Calculated properties

Within HSE, TmBiO₃ (#148) is found to have an E_form of -2.38 eV/atom.
Within Boltzmann equation in the hybrid HSE06, CsCuO (I4/mmm) (temperature: 300) is found to have a direction-averaged lattice thermal conductivity κ_lat at 300 K from the HSE06 phonon BTE of 0.82 W/m·K, a min. principal κL (300 K, BTE, HSE06) of 0.80 W/m·K, a lattice thermal conductivity anisotropy ratio κ_max/κ_min at 300 K (BTE, HSE06) of 1.08, an average phonon linewidth-to-frequency ratio at 300 K from the Boltzmann transport equation with HSE06 of 4.57 % and an off-diagonal share of the lattice thermal conductivity at 300 K in an HSE06 BTE calculation of 17.90 %.
TcRh (#51) (spin-orbit: if heavy) was studied in r²SCAN, where its Allen–Dynes logarithmic average frequency equals 23.1 meV, its London magnetic penetration depth of the defect-free crystal (r2SCAN plus any SOC correction) equals 37 nm, its ξ_clean (r²SCAN, incl. spin-orbit coupling correction, if any) equals 4105 nm and its product λ⟨ω²⟩ of EPC constant and mean square phonon frequency in r2SCAN, with any SOC correction equals 208 meV².
Within r²SCAN, KBa₂CrMo₂O₉ (#164) is found to have an atomic volume of 12.6 Å³ per atom.
Mg₂SnGeN₄ (#82) was studied in HSE, where its computed E_gap equals 2.96 eV.
Within HSE06+D3, Zn₂NOF₅ (#157) is found to have a computed smallest direct band-gap energy Eg,dir of 3.45 eV, a density ρ of 3.47 g/cm^3 and an energy above the convex hull of competing phases of 96 meV atom⁻¹.
The (10-10) surface of Zr2O (P-31m) was studied in r²SCAN, where its surface energy γ equals 1.95 J/m2.
TiNbO4 (P21212) was studied in r²SCAN+U (remark: the magnetic order is undecided), where its maximum local moment m_max equals 0.66 μB, its saturation magnetic polarisation Js equals 0.00 T and its min(E_non-FM) − EFM equals -0.5 meV per magnetic atom.
Within r²SCAN+U, Ba₂ZnNpO₆ (#225) is found to have a maximum local moment m_max of 1.06 μB, a saturation magnetic polarisation Js of 0.00 T and a min(E_non-FM) − EFM of -4 meV per magnetic atom.
Within r²SCAN, Pd3SnO8 (P21/m) is found to have a density ρ of 6.43 g/cm^3 and a cohesive energy (E_coh) of 3.96 eV/atom.
Within r²SCAN, the (101̄0) surface plane of Ta₅Ga₃C (#193) is found to have a vacuum work function of 4.76 eV.
TiTaC₂ (#194) was studied in r²SCAN, where its atomic volume equals 10.6 Å³ per atom.
Within r²SCAN+rVV10, the (211) surface plane of ZnTe₂ (#205) (remark: may be polar) is found to have a surface energy γ of 0.40 J/m2.
Within r²SCAN, CoNi₃Be₅ (#162) is found to have a K0 of 186 GPa.
RbK₂AgAl₄O₈ (#19) (temperature: 300) was studied in Boltzmann equation in r²SCAN+rVV10, where its mode-averaged phonon linewidth normalized by frequency at 300 K in r2SCAN with van der Waals corrections equals 3.8 % and its off-diagonal share of the phonon thermal conductivity at 300 K (r2SCAN including dispersion interactions) equals 59 %.
Within r²SCAN, Mg₃NbN₃F (#160) is found to have a density ρ of 4.31 g/cm^3, an energy above the convex hull of competing phases of 115 meV atom⁻¹, a cohesive energy (E_coh) of 4.90 eV/atom and an electronic DOS g(EF) of 0.24 per eV per atom.
Within phonons at Γ and the response to a field (r²SCAN+rVV10), rhombohedral boron nitride (temperature: 300, bands: hse06, carriers: holes, doping: 19) is found to have a static dielectric constant used in AMSET of 5.2 and an effective POP energy of 135 meV.
TlCu₂SbS₄ (#20) was studied in HSE, where its computed E_gap equals 1.16 eV.
Within AMSET (on r²SCAN's bands), In2Ga2AsP3 (C2) (wavelength: 670, thickness: 2000, diameter: 20, bias: 3, gap: HSE06, bands: semilocal, shift: 0.12) (remark: with an input set by hand) is found to have an electron mobility (μe) in the PD of 2863.9 cm² V⁻¹ s⁻¹ and a hole drift mobility in the photodiode of 239.2 cm² V⁻¹ s⁻¹.
Mg₃B₄O (#166) was studied in GGA-PBEsol, where its resistivity of a square wire of width 8 nm at 300 K equals 20.3 μΩ·cm.
Sc₃H₂S₂ (#166) was studied in r²SCAN, where its shear modulus equals 72 GPa and its modulus of elasticity in tension equals 176 GPa.
Within HSE06 with spin-orbit coupling where it matters, at 300 K, MgSi₈C₈ (#166) is found to have a valence-band DOS effective mass md* from HSE06 of 1.43 m_e.
NiZnAs (F-43m) (spin-orbit: if heavy) was studied in linear response in r²SCAN, where its dimensionless e-ph coupling constant equals 0.75.
WRh2 (Cmcm) was studied in r²SCAN, intrinsic part, bands filled at 300 K, where its σSH (r2SCAN) equals -90 ħ/e S/cm and its r²SCAN intrinsic SHC for a spin current polarized along its flow direction equals 450 ħ/e S/cm.
Within r²SCAN, HfTaCo2SnBi (P-4m2) is found to have a K0 of 156 GPa.
ThHfO4 (P21/c) (start: r²SCAN, carriers: holes) was studied in G₀W₀@r²SCAN, where its minimum directional hole effective mass (G₀W₀) equals 3.30 m_e, its maximum directional hole effective mass (G₀W₀) equals 10.54 m_e, its assured m*_DOS,h (G₀W₀) equals 5.02 m_e, its G0W0 Fermi surface complexity factor for holes equals 1.5 and its assured Fermi surface complexity factor for holes from G0W0 equals 1.5.
Within r²SCAN, the (112̄0) surface plane of HfTi₃Nb₂Mo₂ (#160) is found to have a surface energy γ of 2.17 J/m2.
Within r²SCAN, Os₁₁IrSi₁₂ (#143) is found to have a direction-averaged CLTE at 300 K (full QHA with r2SCAN) of 3.7 ×10⁻⁶ K⁻¹ and a proportion of the positive part of the thermal expansion coefficient α at 300 K cancelled by phonons with Grüneisen parameter γ < 0, from the r2SCAN functional of 2 %.
HgSeS (P213) was studied in r²SCAN+rVV10, where its net spin moment equals 0.00 μB per atom.
Nb5BeZn2 (I4/mcm) was studied in r²SCAN, where its E_form equals -0.09 eV/atom.
Within r²SCAN, the (110) surface of Na3LiMg4Al2(PO4)6 (C2) (remark: perhaps lowered by a distortion) is found to have a surface energy γ of 1.25 J/m2.
Within HSE06+D3, BiCdO₂Cl (#62) is found to have an E_form of -1.24 eV/atom.